| Formula | Space group | System | Theory | Remark | Result |
|---|---|---|---|---|---|
| Pb2SnSe2Te | Immm | - | PET-OMat-S (machine-learned potential) | - | average volume per atom 31 Å^3/atom |
| tetragonal Cr₂Mo₃VW₂ | I4mm | - | r²SCAN | - | D(E) averaged from about 0.4 eV below to about 0.4 eV above EF 0.526 states/eV per atom; highest Γ-point phonon frequency of the simulation cell 314.0 1/cm; ΔH_mix relative to WMo₂Cr (P4mm) and WV₂Cr (P4mm) -34.32 meV atom⁻¹ |
| tetragonal B₃N₂P | I4̄m2 | uniaxial strain ∥ [110]: -2.4% | GAM | - | average volume per atom 8 Å^3/atom |
| hexagonal Cu₂InO₄Sc | P6̄m2 | periodic 2/2 multilayer | r2SCAN0 | - | theoretical energy band gap 2.9 eV |
| layered LiNbO₂ | - | - | HSE | - | theoretical smallest direct gap 2.429 eV |
| Ir5Al4Ge | P4/mmm | - | r²SCAN | doubtful: the k-mesh, or the interpolation on it, may be too coarse; without LO-TO splitting | highest-frequency Γ mode without LO–TO splitting 435 1/cm |
| rhombohedral As₂B₅P₂Sb | R3m | - | revTPSS | - | ΔEf 0.0 eV/atom |
| orthorhombic C₂Hf₂In₂TiV₃ | Fmmm | - | r²SCAN | doubtful: the cell and its end members may not have kept one structure | ΔH_mix relative to HfTi₂InC (P4/mmm) and HfV₂InC (P4/mmm) -3.335 meV atom⁻¹ |